DFT results

At the HSE06 level, a defect pair of aluminum substituting for germanium and an oxygen vacancy in tetragonal germania (ground-state configuration in each charge state) (remark: not checked against measurements) shows a change in charged-state formation energy at EF = VBM, q = +1, hydrostatic ΔV/V = -1.5% of 25 meV, a change in charged-state formation energy at EF = VBM, q = +1, hydrostatic ΔV/V = +1.5% of -39 meV, a formation energy at -2% (001) biaxial strain relative to the unstrained crystal, charge state +1, Fermi level at the valence band maximum of -19 meV, a formation energy at +2% (001) biaxial strain relative to the unstrained crystal, charge state +1, Fermi level at the valence band maximum of -102 meV, a ΔE^f (q = +1, EF = Ev, σ ∥ [100], ε = -1%) of -4 meV and a ΔE^f (q = +1, EF = Ev, σ ∥ [100], ε = +1%) of -14 meV.
At the HSE06 level, S on Ge's site next to Sn on Ge's site in diamond-cubic Ge (Fd-3m) (in its lowest form at each charge) shows a change in defect formation energy at -1.5% volumetric strain under hydrostatic deformation, charge state 0 of 79 meV, a change in defect formation energy at +1.5% volumetric strain under hydrostatic deformation, charge state 0 of -83 meV, a formation energy relative to the unstrained crystal at +2% biaxial strain in the (001) plane, most stable orientation, defect charge 0 of -197 meV, a change in defect formation energy at -1% strain under uniaxial stress along [110] for charge state 0, most favorable orientation of -10 meV and a change in defect formation energy at +1% strain under uniaxial stress along [110] for charge state 0, most favorable orientation of -94 meV.
According to HSE06, a defect pair of cadmium substituting for gallium and oxygen substituting for nitrogen in wurtzite gallium nitride (ground-state configuration in each charge state) (remark: not checked against measurements) has a change in defect formation energy at -1.5% volumetric strain under hydrostatic deformation, charge state 0 of 151 meV, a change in defect formation energy at +1.5% volumetric strain under hydrostatic deformation, charge state 0 of -148 meV, an E_form(ε_biax = -2%) − E_form(ε_biax = 0), (001) plane, q = 0 of 303 meV, an E_form(ε_biax = +2%) − E_form(ε_biax = 0), (001) plane, q = 0 of -322 meV, a change in defect formation energy at -1% strain under uniaxial stress along [100] for charge state 0, most favorable orientation of 50 meV and a change in defect formation energy at +1% strain under uniaxial stress along [100] for charge state 0, most favorable orientation of -56 meV.
At the HSE06 level, a defect pair of boron substituting for gallium and a gallium-on-arsenic antisite defect in cubic gallium arsenide (ground-state configuration in each charge state) shows a change in charged-state formation energy at EF = VBM, q = +1, hydrostatic ΔV/V = -1.5% of -76 meV, a change in charged-state formation energy at EF = VBM, q = +1, hydrostatic ΔV/V = +1.5% of 66 meV, a formation energy shift for q = +1 at EF = EV under +2% in-plane biaxial strain on (001), energetically preferred orientation of 192 meV, a change in defect formation energy at -1% strain under uniaxial stress along [110] for charge state +1, most favorable orientation, Fermi level at the VBM of -11 meV and a change in defect formation energy at +1% strain under uniaxial stress along [110] for charge state +1, most favorable orientation, Fermi level at the VBM of 22 meV.